Calculated properties

Cu$_{Mn}$ in Heusler Fe$_{2}$MnSi (1/8 substitution) was studied in r2SCAN (remark: doubtful: the average over energy may be far from the value at the Fermi level itself, and can even change the other way), where its density of states within about 0.4 eV of the Fermi level equals 0.729 states/eV per atom.
Within vdW-DF-C09, Si$_{2}$Sr in R$\bar{3}$m is found to have a density of states within about 0.4 eV of the Fermi level of 0.213 states/eV per atom.
Ni$_{2}$PdPt in Pmmm was studied in PBE, where its density of states within about 0.4 eV of the Fermi level equals 1.473 states/eV per atom, its spin polarisation near the Fermi level equals -51.45 % and its largest spin moment on one atom equals 0.798 μB.
O$_{2}$Ru in Pa$\bar{3}$ was studied in LDA, where its density of states within about 0.4 eV of the Fermi level equals 0.492 states/eV per atom.
Within PBE, N$_{4}$Nb$_{3}$Ta in Fmm2 is found to have a density of states within about 0.4 eV of the Fermi level of 0.111 states/eV per atom.
Within optB88-vdW, PtTe$_{2}$ in C2/m is found to have a density of states within about 0.4 eV of the Fermi level of 0.366 states/eV per atom.
Nb$_{Ti}$ in N$_{3}$Ti$_{2}$Zr in I4/mmm (1/10 substitution) was studied in PBEsol, where its density of states within about 0.4 eV of the Fermi level equals 0.398 states/eV per atom.
Cl substituting for S (site 3 of 4) in Mo4S4SeTe3 in P3m1 (25% Cl) was studied in PBE+D3(BJ), where its density of states within about 0.4 eV of the Fermi level equals 0.297 states/eV per atom.
Within PBEsol, C$_{6}$NbTa$_{5}$ in Pmmm (remark: doubtful) is found to have a density of states within about 0.4 eV of the Fermi level of 0.312 states/eV per atom.
Within WC, Cd$_{In}$ (site 3 of 6) in AsIn$_{2}$N in P3m1 (16.7% Cd-doped) is found to have a density of states within about 0.4 eV of the Fermi level of 0.225 states/eV per atom.
Hf$_{W}$ in N$_{2}$TaW in Pmm2 (doped with 12.5% Hf, biaxially strained by +1% in the (010) plane ({11-20} in parent hexagonal indices)) was studied in RPBE, where its density of states within about 0.4 eV of the Fermi level equals 0.349 states/eV per atom.
Within LAK, Ge$_{Si}$ in Co$_{2}$FeSi in Fm$\bar{3}$m (25% Ge-doped) (remark: doubtful) is found to have a density of states within about 0.4 eV of the Fermi level of 0.161 states/eV per atom and a spin polarisation near the Fermi level of 80.55 %.
Within rev-vdW-DF2, P substituting for Se (site 7 of 8) in Ta3MoSe8 in Cm (6.25% P) is found to have a density of states within about 0.4 eV of the Fermi level of 0.597 states/eV per atom.
Within BLYP, Nb$_{8}$Ni$_{2}$SiSn in P422 is found to have a density of states within about 0.4 eV of the Fermi level of 0.976 states/eV per atom and an energy of mixing from Nb4NiSi and Nb4NiSn in the P4/mcc structure of 26.41 meV/atom.
Within PBEsol, V$_{Si}^{0}$ (site 2 of 3) in CGe$_{2}$Si$_{5}$ in Pmm2 (32-site supercell) is found to have a density of states within about 0.4 eV of the Fermi level of 0.111 states/eV per atom.
V$_{Se}^{0}$ (site 2 of 3) in Hf$_{2}$Se$_{3}$Te in P3m1 (24-site supercell) was studied in PBE+D3(BJ), where its density of states within about 0.4 eV of the Fermi level equals 0.331 states/eV per atom.